KLaSn2O6 [P4/mmm]
functional: DFT (LDA)
E$_f$: -2.52 eV per atom

Au6 In1 Sn1 [#123]
functional: revPBE
E$_f$: -0.06 eV per atom

ordered Sc$_{0.8}$Ga$_{0.2}$N [#166]
functional: PET-OMAD-S (machine-learned potential)
E$_f$: -1.71 eV per atom

ordered Sr$_3$Si$_{0.5}$Ge$_{0.5}$O [#44]
functional: MACE-MPA-0 (machine-learned potential)
E$_f$: -1.43 eV per atom

ordered NbS$_{1.5}$Te$_{0.5}$ [#156]
functional: PBE+D3(BJ)
E$_f$: -0.97 eV per atom

Al1 C3 Ru1 Ti5 [#160]
functional: DFT (LDA)
E$_f$: -0.75 eV per atom

ordered In$_{0.2}$Ga$_{0.6}$Al$_{0.2}$As [#5], C2-ordered, unlike-pair fraction 40%
functional: MACE-MPA-0 (machine-learned potential)
E$_f$: -0.34 eV per atom

O3 Se1 Sn2 [#166]
functional: DFT-PBEsol
E$_f$: -1.26 eV per atom

Co2 Ni1 Si6 [#164]
functional: LAK
remark: doubtful: it includes the strain energy of another functional's geometry
E$_f$: -0.21 eV per atom

TiPtS4 [P2/m]
functional: DFT (LDA)
E$_f$: -1.01 eV per atom

Fe6 Ni1 Pt1 [#123]
functional: TPSS
remark: doubtful: it includes the strain energy of another functional's geometry
E$_f$: 0.00 eV per atom

Ni1 O6 Pr2 Ti1 [#225]
functional: DFT-PBEsol
E$_f$: -2.72 eV per atom

Ag1 Al2 Cu5 [#166]
functional: PET-OMAD-S (machine-learned potential)
E$_f$: -0.13 eV per atom

B4 Co4 La1 [#86]
functional: DFT-PBE
E$_f$: -0.45 eV per atom

cubic BaTiO3 [Pm-3m]
functional: DFT-PBE
remark: doubtful: it includes the strain energy of another functional's geometry
E$_f$: -3.04 eV per atom
observed: BaTiO3 (tetragonal, P4mm): formation enthalpy = -1641 kJ/mol

ordered CaCd$_{0.5}$Zn$_{0.5}$O$_2$ [#123]
functional: SevenNet-0 (machine-learned potential)
E$_f$: -2.05 eV per atom